First-principles data

According to r2SCAN, TiSi in Cmmm has a density of states within about 0.4 eV of the Fermi energy of 0.549 states/eV per atom. At the HISS level, a Cr-for-Mo substitution (Cr_{Mo}) (next to 9 Mo, 2 Ta and 3 Ti) in Ti3TaMo8 in Immm, no. 71 (sublattice concentration 1/24) shows a density of states within about 0.4 eV of the Fermi energy of 0.568 states/eV per atom. At the r2SCAN level, an Al-for-Sn substitution (Al_{Sn}) (site 2 of 3) in La2IrSn8 in Cmmm, no. 65 (sublattice concentration 1/24) shows a density of states within about 0.4 eV of the Fermi energy of 0.378 states/eV per atom. According to HSE06, a neutral Y-on-Pd antisite (next to 8 Pd and 4 Y) in LaYPd6 in P4/mmm (32-atom cell) has a density of states within about 0.4 eV of the Fermi energy of 0.176 states/eV per atom.